Simulation summary

According to transition-state theory on rev-vdW-DF2//r2SCAN+rVV10, the reaction F* + aniline → NHPh* + HF on fluorine-functionalized amorphous SiO2 at a coverage of 4.1 F/nm² (1.45 nm² cell, gas at 10 Pa) (remark: this method missed its lab check on sticking probabilities; one patch of a glass that a learned potential made; the slab has a lower form) has a Arrhenius activation energy of the reaction from the adsorbed state (250 °C) of 1.24 eV, a log10 of the rate constant of the reaction from the adsorbed state in s⁻¹ (250 °C) of -0.2, a log10 of the reverse rate constant in s⁻¹ (250 °C) of 8.5 and a log10 of the reaction probability per collision (250 °C) of -12.6. At the transition-state theory on rev-vdW-DF2//r2SCAN+rVV10 level, the reaction OctSH → C8H17S* + H* (by S-H scission, on the surface's metal atoms; OctSH = 1-octanethiol) on bare TiN(100) surface (1.78 nm² cell, gas at 10 Pa) (remark: this method missed its lab check on sticking probabilities; a structure isn't fully relaxed; crowded by its periodic images) shows a Arrhenius activation energy of the reaction from the adsorbed state (250 °C) of 0.59 eV, a log10 of the rate constant of the reaction from the adsorbed state in s⁻¹ (250 °C) of 7.4, a log10 of the reverse rate constant in s⁻¹ (250 °C) of 5.4 and a log10 of the reaction probability per collision (250 °C) of -0.3. According to transition-state theory on optB88-vdW//r2SCAN+rVV10, the reaction HfCl4 → HfCl3* + Cl* at a full inhibitor layer of benzenethiol (bound by PhSH → C6H5* + S* + ½ H2; 1.9 per nm²), less one molecule per cell, on bare Ru(0001) (1.57 nm² cell, gas at 10 Pa) (remark: not checked against measurements; with estimated vibrations) has a Arrhenius activation energy of the reaction from the adsorbed state (250 °C) of 0.33 eV, a log10 of the rate constant of the reaction from the adsorbed state in s⁻¹ (250 °C) of 10.0, a log10 of the reverse rate constant in s⁻¹ (250 °C) of 9.1 and a log10 of the forward rate per site in s⁻¹, ignoring the reverse reaction (250 °C) of 4.1. At the transition-state theory on rev-vdW-DF2//r2SCAN+rVV10 level, the reaction N-H* + CoCp2 → N-Co(C5H5)* + CpH (CoCp2 = bis(cyclopentadienyl)cobalt) on amorphous Si3N4 with 4.3 NH2 and 4.3 NH per nm² (1.16 nm² cell, gas at 10 Pa) (remark: this method missed its lab check on sticking probabilities; a lower path may exist; a spin crossing wasn't calculated; its edge-sharing tetrahedra may be unusually reactive; one patch of a glass that a learned potential made; the slab has a lower form) shows a Arrhenius activation energy of the reaction from the adsorbed state (250 °C) of 1.32 eV, a log10 of the rate constant of the reaction from the adsorbed state in s⁻¹ (250 °C) of -1.3, a log10 of the reverse rate constant in s⁻¹ (250 °C) of 5.8 and a log10 of the reaction probability per collision (250 °C) of -16.2. At the transition-state theory on rev-vdW-DF2//r2SCAN+rVV10 level, the reaction RuCp2 → C10H9Ru* + H* (by C-H scission; RuCp2 = bis(cyclopentadienyl)ruthenium) at a full inhibitor layer of aniline (bound by aniline → C6H6N* + ½ H2; 5.4 per nm²), less one molecule per cell, on bare Cu(111) surface (1.48 nm² cell, gas at 10 Pa) (remark: not checked against measurements; a higher saddle may lie on the way; with estimated vibrations) shows a Arrhenius activation energy of the reaction from the adsorbed state (250 °C) of 3.52 eV, a log10 of the rate constant of the reaction from the adsorbed state in s⁻¹ (250 °C) of -21.2, a log10 of the reverse rate constant in s⁻¹ (250 °C) of 5.3 and a log10 of the reaction probability per collision (250 °C) of -33.4. At the transition-state theory on r2SCAN+rVV10 level, the reaction [C4H9O3P]H* + HfI4 → [C4H9O3P]HfI3* + HI at a full inhibitor layer of butylphosphonic acid (bound by BuPO3H2 + OH* → PC4H10O3* + H2O; 3.3 per nm²), less one molecule per cell, on a-HfO2 slab with 6.7 surface OH per nm² (1.19 nm² cell, gas at 10 Pa) (remark: not checked against measurements; one patch of a glass that a learned potential made; with estimated vibrations) shows a Arrhenius activation energy of the reaction from the adsorbed state (250 °C) of 0.90 eV, a log10 of the prefactor of the reaction from the adsorbed state in s⁻¹ (250 °C) of 13.1, a log10 of the rate constant of the reaction from the adsorbed state in s⁻¹ (250 °C) of 4.5, a log10 of the reverse rate constant in s⁻¹ (250 °C) of 0.0, a Arrhenius activation energy of desorption of the gaseous product (250 °C) of 0.67 eV and a log10 of the prefactor of desorption of the gaseous product in s⁻¹ (250 °C) of 14.7. According to transition-state theory on optB88-vdW//r2SCAN+rVV10, the reaction C5HF6O2* + H2 → Hhfac + H* at a full inhibitor layer of hexafluoroacetylacetone (enol) (bound by Hhfac → C5HO2F6* + ½ H2; 2.6 per nm²) on bare Mo(110) surface (1.54 nm² cell, gas at 10 Pa) (remark: r2SCAN+rVV10 missed its lab check on layers' densities and losses) has a Arrhenius activation energy of the reaction from the adsorbed state (250 °C) of 1.28 eV, a log10 of the rate constant of the reaction from the adsorbed state in s⁻¹ (250 °C) of 0.0, a log10 of the reverse rate constant in s⁻¹ (250 °C) of 5.0, a Arrhenius activation energy of desorption of the gaseous product (250 °C) of 2.73 eV, a log10 of the rate constant of desorption of the gaseous product in s⁻¹ (250 °C) of -5.4 and a log10 of the reaction probability per collision (250 °C) of -23.3. At the transition-state theory on optB88-vdW//r2SCAN+rVV10 level, the reaction MoCl5 → MoCl4* + Cl* at a full inhibitor layer of 1-hexyne (bound by BuCCH → C6H9* + ½ H2; 5.4 per nm²) on bare W(110) surface (1.48 nm² cell, gas at 10 Pa) (remark: not checked against measurements; an unconfirmed saddle; the adsorbed precursor is ionized, so this holds only at about one per cell; the top may be a constrained point on the way into the layer; with estimated vibrations) shows a Arrhenius activation energy of the reaction from the adsorbed state (400 °C) of 2.09 eV, a log10 of the rate constant of the reaction from the adsorbed state in s⁻¹ (400 °C) of -4.2 and a log10 of the forward rate per site in s⁻¹, ignoring the reverse reaction (400 °C) of -9.0.